compound & system & method & remark & result \\
\hline
O interstitial defect in amorphous InGaZnO$_{4}$ & at a site where it rests at charge 0 as a peroxide ion, with O bonded to Ga at 2.00 Å, Zn at 2.28 Å, and O bonded to Ga at 1.93 Å, Zn at 2.14 Å, In at 2.43 Å, Fermi level at the conduction band minimum, against ½O2 & HISS & a learned potential made the glass; not checked against measurements, and a related check on crystals missed; a single hole may be bound too weakly; one site in one model & formation energy in charge state -1 -0.48 eV \\
CH2CHCH2 adsorbed on Si-terminated NiSi2(111) precovered with 15.6 Ni per nm² & 1.15 nm² cell & rev-vdW-DF2 & this method missed its lab check on clean surfaces & formation energy ΔE$_{f}$ with respect to gaseous CH$_{4}$ and H$_{2}$ 2.35 eV; ΔΔE_ads vs. clean surface (positive = weaker binding) 0.15 eV \\
Al(Me-amd)Cl adsorbed on Al/Cu-terminated θ-CuAl2(101) & Me-amd: N,N'-dimethylacetamidinate & RPBE//rev-vdW-DF2 & the same calculation in rev-vdW-DF2 missed its lab check & reaction energy of formation from solid aluminum and the gases CH$_{4}$, NH$_{3}$, HCl and H$_{2}$ 3.15 eV \\
Hf(HN(CH3)2)(N(CH3)2)CpN adsorbed on Hf/N-terminated HfN(100) & - & optB88-vdW//rev-vdW-DF2 & the same calculation in rev-vdW-DF2 missed its lab check; some starts fell apart, so it may be short-lived & ΔE$_{form}$ (ref. Hf(s), CH$_{4}$(g), NH$_{3}$(g), H$_{2}$(g)) 4.00 eV \\
interstitial O near the a-HfO$_{2}$/a-In$_{2}$O$_{3}$ interface & 1.1 Å into the amorphous In2O3 from interface 2, bonded to 2 In + 1 O at charge +2, bonded to 1 Hf + 3 In at charge -2, Fermi level at the VBM of amorphous In2O3, against O2 molecules & DFT (r2SCAN) & one site in one model; includes a wider rearrangement of the stack; not converged with the cell's size; not checked against measurements & defect formation energy in charge state -2 2.84 eV \\
N replacing O near the interface of an amorphous HfO$_{2}$ layer on amorphous InGa$_{3}$Zn$_{2}$O$_{8}$ & 1.5 Å into the amorphous InGa3Zn2O8 from interface 1, at a site bonded to 2 Ga + 1 Hf, Fermi level at the VBM of amorphous InGa3Zn2O8, against N2 molecules and O2 molecules & DFT (r2SCAN) & one site in one model; includes a wider rearrangement of the stack; not converged with the cell's size; its depth differs with its charge; not checked against measurements & defect formation energy in charge state +5 -3.90 eV; defect formation energy in charge state +4 -2.53 eV \\
SiH2OC(CF3)(CHC(CF3)(O)) adsorbed on Ir(100) & - & RPBE//rev-vdW-DF2 & the same calculation in rev-vdW-DF2 missed its lab check & formation energy referenced to gas-phase H$_{2}$O, CH$_{4}$, SiH$_{4}$, HF and H$_{2}$ 10.20 eV \\
atomic O adsorbate on the Al termination of RuAl(100) after preadsorption of CO to a surface density of 11.2 per nm² & slab cell with a surface area of 1.07 nm² & r2SCAN+rVV10//rev-vdW-DF2 & the same calculation in rev-vdW-DF2 missed its lab check on clean surfaces; the layer rearranges into a higher form than its reference, and a lower one may exist & formation energy ΔE$_{f}$ with respect to gaseous H$_{2}$O and H$_{2}$ -0.11 eV; ΔΔE_ads vs. clean surface (positive = weaker binding) 0.84 eV \\